Computed values

crystal	space group	case	functional	surface energy [J/m2]
orthorhombic NiUSe<sub>3</sub>(010) slab	Pnma	terminated by half a plane of Ni over Se	DFT-r2SCAN	0.57
orthorhombic ScNbCo<sub>2</sub>Bi<sub>2</sub>(010) slab	Pmn2<sub>1</sub>	terminated by ScBi over Co	DFT-r2SCAN	1.35
Mg2Si2AsP3	C2	(30-1) surface, ending in P over Mg2Si2AsP	DFT-r2SCAN	0.87
trigonal Pb<sub>2</sub>Bi<sub>2</sub>Te<sub>5</sub>(10-10) slab	P-3m1	terminated by Te (out of BiTe<sub>2</sub>) over BiTe (out of BiTe<sub>2</sub>) and Pb<sub>2</sub>Te	r2SCAN+rVV10	0.49
TeSe2	C2	(100) surface, ending in Se over Te	r2SCAN+rVV10	0.20
Y12Ni6Sn	Im-3	(110) surface, ending in half a plane of Sn over YNi	DFT-r2SCAN	1.15
monoclinic bismuth sulfate(20-1) slab	C2/c	terminated by O over O and 2 O	DFT-r2SCAN	0.28
trigonal MgInAlF<sub>6</sub>(2-1-14) slab	P312	terminated by MgInAlF<sub>6</sub> over MgInAlF<sub>6</sub>	DFT-r2SCAN	0.31